DFT-r2SCAN run on antifluorite Li2Te finished: computed bandgap = 2.94 eV
DFT-HSE06 run on BaPdBiO6 (P312) finished: computed bandgap = 0.00 eV
LAK run on RhGaS (Pmn21), +1% uniaxial strain along [010] finished: computed bandgap = 0.62 eV
DFT-HSE06 run on InGaAl3N5 (R3m), -1.5% biaxial strain in the (0001) plane finished: computed bandgap = 2.36 eV
DFT-HSE06 run on AlN finished: computed bandgap = 5.65 eV; vs observed: band gap = 6.2 eV (wurtzite, 298 K)
DFT (LDA) run on trigonal Ca2In2S5 (P-3m1), under biaxial strain of +1.6% in the (0001) plane finished: computed bandgap = 0.51 eV
HSE12s run on monoclinic Rh2Co3Ni (C2/m), +1% uniaxial deformation along [001] finished: computed bandgap = 0.00 eV
DFT-HSE06 run on Mg3ZnO4 (Pm-3m), at 5 GPa finished: computed bandgap = 4.34 eV